First-principles data

compound, system, theory, remark, result
N at a Σ = 11 (113)[1-10] symmetric tilt GB in body-centred cubic Mo, one solute per 0.99 nm² of boundary area, r²SCAN, only its sign was checked against measurements, "effect of solute on work of separation, per solute atom, Rice-Wang (positive = cohesion-enhancing, negative = embrittling), ground-state solute site on either fracture surface -0.24 eV; ΔW_sep (solute at its lowest-energy fracture-surface site) -0.04 J m⁻²"
Cu (fcc) sigma-9 (114)[1-10] symmetric tilt boundary containing Ti, one solute per 1.08 nm² of boundary area, GGA-PBEsol, only its sign in r2SCAN was checked against measurements, "Rice-Wang change in work of separation per solute atom, solute left in its as-cleaved position (negative if embrittling) 0.40 eV"
N at the (11-21)[1-100] symmetric tilt grain boundary of hcp Ru, one solute per 0.84 nm² of boundary area, r²SCAN, only its sign was checked against measurements; the host has moments that may be an artifact, "effect of solute on work of separation, per solute atom, Rice-Wang (positive = cohesion-enhancing, negative = embrittling), ground-state solute site on either fracture surface -2.17 eV; ΔW_sep (solute at its lowest-energy fracture-surface site) -0.42 J m⁻²"